Computed values

Cs2RbYF6 [Fm-3m], (210) surface, ending in F over RbYF2, from the bulk band edges by DFT-HSE06 => VBM depth below vacuum 8.65 eV
monoclinic PrSc3(BO3)4, (11-1)-oriented surface, 3 O termination above ScO, from the bulk band edges by DFT-r2SCAN (remark: 4f levels left out) => VBM depth below vacuum 7.06 eV